DFT results

formula; space group; case; functional; remark; result
intermetallic PdAuIn₂; P4/mmm; at 10 GPa; SevenNet-l3i5 (machine-learned potential); doubtful: it relaxed to a cell whose proportions differ from the given one's by over 8%; lowest zone-center optical phonon frequency (negative if imaginary) 55.45 cm⁻¹
intermetallic ZrAuCd₂; P4/mmm; -; PBEsol; -; lowest zone-center optical phonon frequency (negative if imaginary) 65.57 cm⁻¹
BaCd₂C₃N₆; C2/m; -; HSE06; -; calculated bandgap energy 3.58 eV
intermetallic ZrPtZn; P6̄2m; with the lattice vectors of ZrPtAl; PBEsol; -; "mean nearest-neighbor separation 2.678 angstrom; average of the 4 shortest interatomic distances from the Zn site 2.614 angstrom"